Computed values

At the HSE06 hybrid DFT level, V6Mo5In (Immm) shows a density of states within about 0.4 eV of the Fermi level of 0.588 states/eV per atom.

According to HSE06 hybrid DFT, a neutral Zr antisite on the Hf site (ZrHf) in HfZr3N2 (P-3m1) (36 atoms per supercell) has a density of states within about 0.4 eV of the Fermi level of 0.555 states/eV per atom.

According to HISS, In7N2P2Sb3 (R3m) has a density of states within about 0.4 eV of the Fermi level of 0.088 states/eV per atom.

At the r2SCAN meta-GGA level, Mn2CoPtNi2Al2 (P-4m2) (remark: doubtful: it relaxed to a cell whose proportions differ from the given one's by over 8%) shows a density of states within about 0.4 eV of the Fermi level of 0.325 states/eV per atom, a spin polarisation near the Fermi level of 2.83 % and a largest spin moment on one atom of 3.717 μB.

According to DFT (PBEsol), the Sr2Ni3 (110) surface (Cmce) (4.5 Å thick film) has a density of states within about 0.4 eV of the Fermi level of 1.568 states/eV per atom.

At the BLYP level, La5Ir2O12 (C2/m) shows a density of states within about 0.4 eV of the Fermi level of 0.336 states/eV per atom.

At the r2SCAN+SOC level, MgLaAgIn (F-43m) shows a density of states within about 0.4 eV of the Fermi level of 0.393 states/eV per atom.

At the r2SCAN meta-GGA level, a neutral Cr-site vacancy (VCr) in HfCrAl4 (Pmma) (24 atoms per supercell) shows a density of states within about 0.4 eV of the Fermi level of 0.463 states/eV per atom, a spin polarisation near the Fermi level of -6.11 %, a net spin moment of the cell of 6.736 μB and a largest spin moment on one atom of 2.358 μB.

At the DFT-LDA level, Ca2AgAl7 (P4mm) shows a density of states within about 0.4 eV of the Fermi level of 0.269 states/eV per atom.

According to r2SCAN meta-GGA, a neutral Ge-site vacancy (VGe) in PdAl6Ge2 (P31m) (27 atoms per supercell) has a density of states within about 0.4 eV of the Fermi level of 0.262 states/eV per atom.

According to r2SCAN meta-GGA, Au substituting for Pt in PuPt2 (Fd-3m) (1 in 16) (remark: doubtful: the cells may be in different spin or electronic states, so their differences needn't come from the stated change) has a density of states within about 0.4 eV of the Fermi level of 1.095 states/eV per atom, a spin polarisation near the Fermi level of 62.63 %, a net spin moment of the cell of 42.06 μB and a largest spin moment on one atom of 5.220 μB.

According to N12, Ag incorporated on the Ni sublattice (AgNi) (next to 4 Co and 8 Ni) in CoNi6Cu (P4/mmm) (substitution level 1/24) has a density of states within about 0.4 eV of the Fermi level of 1.334 states/eV per atom, a spin polarisation near the Fermi level of -58.89 %, a net spin moment of the cell of 17.75 μB and a largest spin moment on one atom of 1.629 μB.